Q: What does GGA-PBEsol give for Sn2CdS2Se (space group P3m1)?
A: The elastic stiffness constant C44 is 30.30 GPa, the Poisson's ratio (Voigt–Reuss–Hill average) is 0.327, the aggregate compressional wave velocity VP is 4.094 km/s, the transverse wave speed cT in a polycrystalline solid is 2.075 km/s and the elastic-constant Debye temperature TD is 242.6 K.

Task: estimate the PBEsol+DMFT result for YCuMnGe2 (yttrium copper manganese germanide) (space group I-4m2) (uniaxial strain ∥ [110]: +1.5%).
Answer: calculated energy band gap 0.00 eV